Simulation summary

compound; case; method; remark; result
amorphous Te87As13; -; r²SCAN+rVV10; "a learned potential made the glass; this method failed its lab check; its conductivities tend to be low"; "Allen-Feldman thermal conductivity at 100 K 0.136 W m-1 K-1; Allen-Feldman thermal conductivity at 150 K 0.141 W m-1 K-1; Allen-Feldman thermal conductivity at 200 K 0.142 W m-1 K-1; Allen-Feldman thermal conductivity at 250 K 0.143 W m-1 K-1; Allen-Feldman thermal conductivity at 400 K 0.144 W m-1 K-1; Allen-Feldman thermal conductivity at 500 K 0.144 W m-1 K-1"
amorphous Se47.5Ge27Te17.6Si8; -; HSE06; a learned potential made the glass; calculated bandgap energy with band tails omitted 1.824 eV
amorphous Si54K30B8Na8 oxide; -; r²SCAN+rVV10; a learned potential made the glass; "site-averaged B Born charge 1.75 e; site-averaged K Born charge 1.16 e; site-averaged Na Born charge 1.05 e; site-averaged O Born charge -1.56 e; site-averaged Si Born charge 2.98 e"
amorphous ZrO2-Ta2O5-La2O3 (molar ratio 78.8:17.6:3.6); -; r²SCAN with HSE06's shift; a learned potential made the glass; "calculated optical band gap Eg from the Tauc plot 4.873 eV; optical constant n at 633 nm 2.157"
amorphous Ga40O60; Ta_{Ga}, arithmetic mean over sites; r2SCAN; "the same calculation in HSE06 failed its lab check; a learned potential made the glass"; (0/2+) thermodynamic transition level above the valence band edge 2.92 eV
amorphous SiO2-TiO2-Al2O3 (molar ratio 76.6:17:6.4); -; r²SCAN+rVV10; a learned potential made the glass; "Cahill-Pohl minimum thermal conductivity at room temperature 1.1 W m-1 K-1; Cahill–Pohl κ_min(T → ∞) 1.2 W m-1 K-1; longitudinal sound velocity 5.76 km/s; transverse sound velocity 3.48 km/s"
amorphous ZrO2-HfO2-Ta2O5 (molar ratio 69.8:26:4.2); -; r²SCAN+rVV10; "a learned potential made the glass; this method failed its lab check; its conductivities tend to be low"; "Allen-Feldman thermal conductivity at 100 K 0.451 W m-1 K-1; Allen-Feldman thermal conductivity at 150 K 0.640 W m-1 K-1; Allen-Feldman thermal conductivity at 200 K 0.779 W m-1 K-1; Allen-Feldman thermal conductivity at 250 K 0.877 W m-1 K-1; Allen-Feldman thermal conductivity at 400 K 1.03 W m-1 K-1; Allen-Feldman thermal conductivity at 500 K 1.08 W m-1 K-1"
amorphous Si81Al12Y7 oxynitride with 66% N; -; r²SCAN+rVV10; a learned potential made the glass; "optical relative permittivity ε_opt 3.63; zero-frequency dielectric constant 8.26"